* W–Cl bond cleavage (WCl* → W* + Cl*) on the I-covered (4.8 atoms/nm²) Si termination of tetragonal WSi2(112), 1.24 nm² cell: rev-vdW-DF2 (remark: the saddle has no imaginary mode on a rigid slab; the surface itself rearranges; the layer rearranges into a higher form than its reference, and a lower one may exist) transition-state W–Cl bond length for the bond being broken 3.82 Å, total net Bader charge of the adsorbed species in the TS geometry -0.49 e, ZPE difference between transition state and initial state 0.00 eV